Computed values

tetragonal Mg$_{5}$STe$_{4}$ (I$\bar{4}$m2) by r2SCAN → volumetric mass density 3.534 g cm⁻³, average nearest-neighbor distance 2.705 angstrom, length of lattice vector a 4.480 angstrom, c 31.09 angstrom, average nearest-neighbor distance at the 4-coordinate Mg site 2.731 angstrom
cubic cuprous sulfide (Pn$\bar{3}$m) by HSE06 → volumetric mass density 4.299 g cm⁻³, average nearest-neighbor distance 2.153 angstrom, length of lattice vector a 4.973 angstrom, average nearest-neighbor distance at the 4-coordinate S site 2.153 angstrom; vs experimental value: Cu2S (P21/c): density 5.5 g/cm³ (specific gravity relative to water)